formula	space group	theory	volume [Å³/atom]
BeCu2SnSeS3	P1	HSE	19
Y3Cu2PdIn3	P-62m, #189	r2SCAN+D3(BJ)	21